DFT results

CdSe (#217), on the lattice of HgSe
functional: GW (G0W0 from HSE06)
calculated band gap: 2.32 eV
experiment: unstrained CdSe (P63mc): band gap 1.7 eV (bulk)